Calculated properties

compound & case & functional & remark & energy barrier measured from the isolated adsorbed reactants [eV] \\
\hline
reaction TiCpN* + H* → TiN* + CpH* on N/Ti-terminated TiN(100) & - & optB88-vdW//rev-vdW-DF2 & the same calculation in rev-vdW-DF2 missed its lab check; only an estimate, as no saddle converged & 1.86 \\
acac(ads) + CH$_{3}$OH(ads) → Hacac(ads) + CH$_{3}$O(ads) on Ru(10-11) & Hacac: acetylacetone (enol), acac: acetylacetonate & rev-vdW-DF2 & this method missed its lab check & 0.49 \\
Zn(C$_{2}$H$_{5}$)$_{2}$F(a) + MoF$_{4}$(a) → Mo(C$_{2}$H$_{5}$)F$_{4}$(a) + Zn(C$_{2}$H$_{5}$)F(a) on a Mo(110) surface & - & r2SCAN+rVV10//rev-vdW-DF2 & the same calculation in rev-vdW-DF2 missed its lab check; a bond is so stretched that an adsorbate may be little more than its pieces; the barrier may be far too high, as the path may not begin at the reactant's lowest pose; only an estimate, as no saddle converged & 1.15 \\
surface step Ir(CH$_{2}$CHCH$_{2}$)$_{2}$* + O* → Ir(CH$_{2}$CHCH$_{2}$)(CH$_{2}$CCH$_{2}$)* + OH* on the (211) face of iridium & - & optB88-vdW//rev-vdW-DF2 & the same calculation in rev-vdW-DF2 missed its lab check & 1.72 \\
the reaction MoI4* + H* → MoI3* + HI* on Si-terminated Mo5Si3(110) & - & RPBE//rev-vdW-DF2 & only an estimate, as no saddle converged & 1.64 \\
surface step CH$_{3}$N(CH$_{2}$)CH$_{2}$CH(CH$_{3}$)O* + O* → CH$_{3}$N(CH)CH$_{2}$CH(CH$_{3}$)O* + OH* on the (111) face of nickel & - & RPBE//rev-vdW-DF2 & - & 1.31 \\
reaction Rh(acac)2* + H* → Rh(acac)* + Hacac* on Al/Rh-terminated RhAl(110) & Hacac: acetylacetone (enol), acac: acetylacetonate & rev-vdW-DF2 & this method missed its lab check; the barrier may be far too high, as the path may not begin at the reactant's lowest pose; only an estimate, as no saddle converged & 1.63 \\
NH$_{3}$* + Br* → NH$_{2}$* + HBr* on the Si-terminated C49-TiSi$_{2}$(021) surface (lattice parameters a < c < b) & - & optB88-vdW//rev-vdW-DF2 & the same calculation in rev-vdW-DF2 missed its lab check & 1.11 \\
surface reaction TaCl5(ads) + AlCl2(ads) → TaCl4(ads) + AlCl3(ads) on Al-terminated Al3Ta(110) & - & r2SCAN+rVV10//rev-vdW-DF2 & the same calculation in rev-vdW-DF2 missed its lab check & 0.03 \\
reaction H$_{2}$* + F* → HF* + H* on Al/Ir-terminated IrAl(110) & - & rev-vdW-DF2 & this method missed its lab check; only an estimate, as no saddle converged; the top lies below the separated reactants or products & -0.03 \\
surface step CH$_{2}$C(O)CHC(C)O* + O* → CHC(O)CHC(C)O* + OH* on the (211) face of rhodium & - & optB88-vdW//rev-vdW-DF2 & the same calculation in rev-vdW-DF2 missed its lab check & 1.83 \\
adsorbed CoH(PF$_{3}$)$_{4}$ + adsorbed H → adsorbed Co(PF$_{3}$)$_{4}$ + adsorbed H$_{2}$ on Si-terminated CoSi$_{2}$(111) & - & RPBE//rev-vdW-DF2 & probably too high; only an estimate, as no saddle converged & 1.21 \\
H$_{2}$O* + I* -> HI* + OH* on Co/Si-terminated CoSi (100) & - & rev-vdW-DF2 & this method missed its lab check & 0.71 \\
surface step CH$_{3}$NC(CH$_{3}$)N* + O* → CH$_{3}$C(N)NCH$_{2}$* + OH* on the (111) face of copper & - & RPBE//rev-vdW-DF2 & - & 0.94 \\
reaction MoI* + H* → Mo* + HI* on Si-terminated hexagonal MoSi2(10-11) & - & optB88-vdW//rev-vdW-DF2 & the same calculation in rev-vdW-DF2 missed its lab check & 2.44 \\
Co(0001) surface step *Co(acac)2 + *O → *Co(CH$_{3}$C(O)CHC(CH$_{2}$)O)(acac) + *OH & acac: acetylacetonate & RPBE//rev-vdW-DF2 & the barrier may be too low, as DFT didn't follow the whole path & 0.94 \\
Ni(CH$_{2}$CHCH$_{2}$)_ads + H_ads -> Ni_ads + CH$_{3}$CHCH$_{2}$_ads on NiSi$_{2}$(111) (Si-terminated) & - & optB88-vdW//rev-vdW-DF2 & the same calculation in rev-vdW-DF2 missed its lab check; the saddle is only one stage's, and another may be higher; DFT didn't follow the whole path & 2.14 \\
MoO$_{2}$(NH)Cl$_{2}$(a) + H(a) → MoO$_{2}$(NH)Cl(a) + HCl(a) step on a β-Mo$_{2}$N(001) slab with both Mo and N in the terminating layer & - & optB88-vdW//rev-vdW-DF2 & the same calculation in rev-vdW-DF2 missed its lab check; only an estimate, as no saddle converged & 2.04 \\
surface reaction AlH(CH$_{3}$)$_{2}$Br* + TiBr$_{3}$* ⟶ Ti(CH$_{3}$)Br$_{3}$* + AlH(CH$_{3}$)Br* on the Al-terminated Al$_{3}$Ti(110) slab & - & rev-vdW-DF2 & this method missed its lab check; the program warned about an electronic state & 0.40 \\
the reaction NiCp(NO)* + H* → Ni(NO)* + CpH* on Ni-terminated δ-Ni2Si(100) (axes b < a < c) & - & optB88-vdW//rev-vdW-DF2 & the same calculation in rev-vdW-DF2 missed its lab check; the saddle is only one stage's, and another may be higher; DFT didn't follow the whole path & 0.62 \\
reaction Sc(Cp)* + H* → Sc* + CpH* on Al/Sc-terminated Al3Sc(111) & - & rev-vdW-DF2 & this method missed its lab check; the saddle is only one stage's, and another may be higher; DFT didn't follow the whole path & 2.73 \\
surface step H$_{2}$O* + Cl* → HCl* + OH* on the (110) face of tungsten & - & r2SCAN+rVV10//rev-vdW-DF2 & the same calculation in rev-vdW-DF2 missed its lab check & 1.66 \\
ALD surface step Ti(CH$_{3}$)Cl$_{3}$* + H* → TiCl$_{3}$* + CH$_{4}$* on the Al-terminated γ-TiAl(110) slab & - & r2SCAN+rVV10//rev-vdW-DF2 & the same calculation in rev-vdW-DF2 missed its lab check; a much lower path may exist; the slab's lower magnetic state isn't used & 1.55 \\